DFT results

Q: What does DFT (r2SCAN) give for VMo2NbO8 in P2/m (+0.5% biaxial strain in the (100) plane)?
A: The lattice constant a is 4.797 Å, the lattice constant b is 2.812 Å, the lattice constant c is 9.692 Å, the density is 5.891 g/cm³, the mean distance to the nearest neighbour is 1.960 Å and the shortest distance from O to its first shell of neighbours is 1.921 Å.

Q: What does DFT (r2SCAN) give for SnSSe in I212121?
A: The lattice constant a is 5.922 Å, the lattice constant b is 6.101 Å, the lattice constant c is 10.20 Å, the density is 4.143 g/cm³ and the mean distance to the nearest neighbour is 2.459 Å.

Task: estimate the DFT (r2SCAN) result for vanadium arsenide in I4_1md.
Answer: lattice constant a 3.291 Å, lattice constant c 11.06 Å, density 6.980 g/cm³ and mean distance to the nearest neighbour 2.482 Å
In experiments on VAs (Pnma), the density is 6.28 g/cm³.

Q: What does DFT (r2SCAN) give for Ti3MoAl2 in P4/mmm (at 4 GPa)?
A: The lattice constant a is 3.198 Å, the lattice constant c is 9.169 Å, the density is 5.196 g/cm³, the mean distance to the nearest neighbour is 2.715 Å, the shortest distance from Mo to its first shell of neighbours is 2.679 Å and the longest distance from Mo to its first shell of neighbours is 3.198 Å.

Task: estimate the r2SCAN+D3(BJ) result for bismuth selenoiodide in P2_1/m (-1% (100) biaxial strain).
Answer: lattice constant a 6.900 Å, lattice constant b 4.183 Å, lattice constant c 7.452 Å, density 6.413 g/cm³, mean distance to the nearest neighbour 2.957 Å and shortest distance from I to its first shell of neighbours 3.245 Å
Experiment gives unstrained BiSeI (Pnma) a density of 7.16 g/cm³ (298 K, X-ray).

Task: estimate the DFT (r2SCAN) result for Ca3NiMnO6 in R-3c (remark: not the ground state).
Answer: lattice constant a 9.124 Å, lattice constant c 10.51 Å, density 4.338 g/cm³ and mean distance to the nearest neighbour 2.045 Å
In experiments on it, a = 9.096, c = 10.567 Å (K4CdCl6 type).

Q: What does DFT (PBEsol) give for ZnIrF6 in P-31c?
A: The lattice constant a is 4.950 Å, the lattice constant c is 9.288 Å, the density is 6.262 g/cm³ and the mean distance to the nearest neighbour is 1.954 Å.

Task: estimate the DFT (r2SCAN) result for HfAu5Zn4 in P4/mmm (-2% (001) biaxial strain).
Answer: lattice constant a 3.081 Å, lattice constant c 17.04 Å, density 14.62 g/cm³, mean distance to the nearest neighbour 2.749 Å, shortest distance from Zn to its first shell of neighbours 2.730 Å and longest distance from Zn to its first shell of neighbours 2.738 Å